Calculated properties

Calculations on orthorhombic Hg₂(BF₄)F (space group Imm2, No. 44) with rev-vdW-DF2 yield a density of 6.20 g/cm³ and an energy above competing phases of 7 meV/atom.

Calculations on tetragonal Zn₅TeSe₄ (space group I4̄m2, No. 119) with DFT-r2SCAN yield a density of 5.37 g/cm³, an energy above competing phases of 15 meV/atom and a cohesive energy of 2.75 eV/atom.

Calculations on monoclinic GaPO₄ (space group P2₁/c, No. 14) with DFT-r2SCAN yield a density of 3.49 g/cm³, an energy above competing phases of 36 meV/atom and a cohesive energy of 5.21 eV/atom. In experiments on GaPO4 (trigonal, P3121), the density is 3.567 g/cm³.

With r2SCAN+D4, we obtain for monoclinic P₂Te₄O₁₃ (space group P2₁/c, No. 14) a density of 4.96 g/cm³ and an energy above competing phases of -7 meV/atom. Experiment gives it a density of 4.9 g/cm³ (measured density).